First-principles data

1. K2Ge2O3 (R-3m): r2SCAN+rVV10 bulk modulus K 42 GPa
2. (121)-oriented olivine iron germanium sulfide surface: r²SCAN surface energy 0.43 J/m^2
3. InGaTe2 (R3m), temperature: 600, bands: hse06, carriers: electrons, doping: 19: derived from AMSET without the carriers' screening of phonons (r2SCAN's bands fitted to HSE06's, with spin-orbit coupling), and from the phonons' Boltzmann equation (r2SCAN+rVV10) peak n-type ZT at 600 K with the lattice thermal conductivity scaled from 300 K 0.37
4. carbon dioxide (Pa-3, No. 205): r2SCAN+rVV10 magnetization M 0.00 Bohr magnetons per atom